We ran r²SCAN+rVV10 on the neodymium tantalum oxide NdTa3O9 (space group P21/m, monoclinic) and found that its bulk modulus K is 150 GPa.
We ran r²SCAN with the gap of HSE06, with independent particles on the strontium lanthanum aluminum oxide SrLaAl3O7 (space group Cmm2, orthorhombic) and found that its largest principal refractive index in the long-wavelength limit is 1.74 and its E0 (Wemple-DiDomenico model) is 11.4 eV.
We ran r2SCAN on the Pu-In-Bi compound PuIn2Bi (space group P4/mmm, tetragonal) and found that its modulus of elasticity in shear is 23 GPa and its Young's modulus is 61 GPa.
We ran r2SCAN on GaSiO3 (space group C2/c, monoclinic) and found that its density is 4.33 g/cm³, its decomposition energy (negative if stable) is 199 meV atom⁻¹ and its E_coh is 5.53 eV atom⁻¹.
We ran r²SCAN+U on the (100) surface of SrCu2O2 (space group I41/amd) and found that its surface energy γ is 0.72 J/m^2.
We ran r2SCAN on the (110) surface of Heusler AlPd2Sc and found that its work function is 4.01 eV.
We ran G0W0@r²SCAN (with r²SCAN's spin-orbit coupling added) on the magnesium mercury selenide MgHgSe2 (space group I-42d, tetragonal) and found that its theoretical minimum direct gap minus fundamental gap from G0W0 with spin-orbit coupling is 0.00 eV.
When Ba5(BO3)3(CN) (space group C2221) is calculated with AMSET without the carriers' screening of phonons (r²SCAN's bands fitted to HSE06's, with spin-orbit coupling), the relative contribution of polar optical phonons to hole scattering in the pure crystal at 900 K is 98 %, the best-to-worst-axis S²σ ratio at 900 K from AMSET, at the hole concentration that maximises the best-axis S²σ is 3.5, the (S²σ)_max for hole doping along the highest-PF axis (AMSET, T = 900 K) is 0.3 μW/(cm K²), the p-type conductivity at p = 10¹⁹ cm⁻³ and 900 K (AMSET) is 0.00 S/cm and the μh (p = 10¹⁹ cm⁻³, 900 K, AMSET) is 0.0 cm2/V·s.
We ran r²SCANh on the strontium gallium arsenide Sr3Ga2As4 (space group C2/c, monoclinic) and found that its heat of formation is -1.08 eV atom⁻¹.
We ran AMSET without the carriers' screening of phonons (r²SCAN's bands fitted to HSE06's, with spin-orbit coupling) on Cd2SiS4 (space group I-4, tetragonal) (temperature: 600, bands: hse06, carriers: holes, doping: 19) and found that its hole mobility at 600 K (AMSET) is 4 cm2/V·s, its AMSET-calculated p-type mobility at 600 K along the axis with the second-highest mobility is 6 cm2/V·s, its relative contribution of polar optical phonons to hole scattering in the pure crystal at 600 K is 94 %, its hole POP scattering rate at 600 K (undoped crystal) is 337.1 per ps, its μh (p = 10¹⁹ cm⁻³, 600 K, AMSET) is 3 cm2/V·s and its p-type conductivity at p = 10¹⁹ cm⁻³ and 600 K (AMSET) is 6 S/cm.
We ran r2SCAN on the (101) surface of Pd-Tl compound PdTl2 (space group I4/mcm, tetragonal) and found that its surface energy γ is 0.53 J/m^2.
When Li13Ag3 (space group Amm2) is calculated with r2SCAN, the modulus of elasticity in shear is 7 GPa and the Young's modulus is 19 GPa.